First-principles data

HSE06 predicts that Al3In3SbAs5 (Cm) has a hole mass (harmonic mean over directions) of 0.203 m_e, a highest zone-centre vibration of the computed cell of 361.9 cm⁻¹ and an energy of mixing from In6SbAs5 and Al6SbAs5 in the Cm structure of -0.382 meV/atom.
WC gives Sr₄AsSe₂I (P2/m, no. 10) (remark: doubtful: it includes the strain energy of another functional's geometry) a formation energy of -1.76 eV/atom.
PBEsol gives CuAu₄Sn (C2/m, no. 12) (remark: doubtful: the cell and its end members may not have kept one structure) an energy of mixing from Cu5Sn and Au5Sn in the C2/m structure of -18.54 meV/atom.
r2SCAN predicts that BaCaZn₂Ge₂ (Imm2, no. 44) has a volume of 24.9 Å³/atom.
AM05 gives YScAsTe (R3m) a formation energy of -1.41 eV/atom.
HSE06 predicts that Ba₂LaRuO₆ (R-3, no. 148) (uniaxially strained by +2% along [0001], zero transverse strain) (remark: not the ground state; without LO-TO splitting) has a highest zone-center phonon of 745 cm-1.
HSE06 gives Zr₃Ti₃Al₂Si (P-62m, no. 189) a formation energy of -0.53 eV/atom.
PBEsol predicts that GaB₄As₄Sb (I-4, no. 82) has a formation energy of 0.06 eV/atom.
AM05 gives YCuAg₃Zn₂ (Fmm2, no. 42) (remark: doubtful: it includes the strain energy of another functional's geometry) a formation energy of -0.19 eV/atom.
PET-OMAD-S (machine-learned potential) predicts that Ga7P4As3 (R3m) (remark: without LO-TO splitting) has a highest zone-center phonon of 363 cm-1.
PET-MAD-S 1.6+D3(BJ) (machine-learned potential) gives LaFBr₂ (P6₃/mmc, no. 194) a lowest optical phonon at the zone centre (negative if imaginary) of 19.64 cm⁻¹.
r2SCAN predicts that L12-ordered Au₃Cu (strained +3.6% in shear between [110] and [001]) has a mean distance to the nearest neighbour of 2.800 Å, a shortest distance from Cu to its first shell of neighbours of 2.800 Å and a longest distance from Cu to its first shell of neighbours of 2.872 Å.